According to r2SCAN+rVV10, a surface O atom (bonded to Si, and to Si of the adsorbate; 0.4 Å below the adsorbate-free surface's top heavy atom) beside the adsorbed product of the step O-SiHMe(OEt)* + H2O → O-SiHMe(OH)* + EtOH (earlier: SiHMe(OEt)2 binds at O-H and loses OEt as EtOH) on amorphous SiO<sub>2</sub> surface with OH at an areal density of 4.1 nm⁻² (areal coverage of 0.69 per square nanometer) (remark: one small patch, and a learned potential made the glass; the surface is metastable, as it has a lower form; the product may have lower forms) has a bond distance R(O–Si) of 1.61 Å and an O–Si bond length to the adsorbate of 1.64 Å.